Simulation summary

hexagonal TaInS₂ in P6̄m2, +1.2% strain applied along the [0001] axis by r2SCAN → lattice constant a 3.313 Å, length of lattice vector c 8.905 Å, density 7.061 g/cm³, average nearest-neighbor distance 2.574 Å, shortest In–X distance (X in the first shell) 2.894 Å, first-shell In bond distance (max.) 2.894 Å